Zr6BeGe2 (P-62m) by r2SCAN -> energy of formation -0.54 eV per atom
FeOCl in bilayer form by r²SCAN+rVV10 (remark: this method failed a lab check: normal stiffness) -> normal stiffness 41.4 GPa/nm
junction between β-Ga2O3 and β-Al0.75In0.25GaO3, coherently strained to (001)-oriented β-Ga2O3 by a dielectric-dependent hybrid + spin-orbit coupling (remark: this method failed a lab check: barrier for holes) -> hole barrier from the first layer into the second 0.0126 eV
cubic BaF2(110)/orthorhombic SiB3(010) heterointerface by r²SCAN+rVV10 with HSE06 band edges -> valence offset (film less substrate) -5.16 eV, conduction offset (film less substrate) 1.49 eV
TaNb6W3 (P21/m), (100) surface by r2SCAN -> surface energy 2.87 J/m²
cubic AlSb(110)/cubic ScAuSn(110) heterointerface by r²SCAN+rVV10 with HSE06 band edges -> valence offset (film less substrate) -1.22 eV, conduction offset (film less substrate) 0.174 eV
1L phosphorene/Au(111) by r²SCAN+rVV10 -> unrelaxed work of separation 0.895 J/m², spacing 2.64 Å, work function of the contact 5.27 eV, change of vacuum level on adding the sheet -0.531 eV
film of rhombohedral MgCN2(01-12) on rhombohedral RbHoSe2(10-11) by r²SCAN+rVV10 -> work of separation 0.301 J/m², shortest distance across 2.98 Å, interface dipole 1.16 eV
Zr(0001) on ThO2(111) (fluorite structure) by r²SCAN+rVV10 -> spacing 1.27 Å
cubic ZnGa2O4(100)/cubic CoAl2O4(100) heterointerface by r²SCAN+rVV10 with HSE06 band edges -> valence offset (film less substrate) -1.50 eV, conduction offset (film less substrate) -2.17 eV
junction between InAs and In0.0625Al0.9375As0.25Sb0.75, coherently strained to (001)-oriented In0.75Al0.25As by HSE06 + spin-orbit coupling -> electron barrier from the first layer into the second 1.21 eV, hole barrier from the first layer into the second -0.136 eV, calculated first layer's gap 0.316 eV, calculated second layer's gap 1.39 eV
Ti2GaN (P4/nmm) by r2SCAN -> net moment 0.00 μB per atom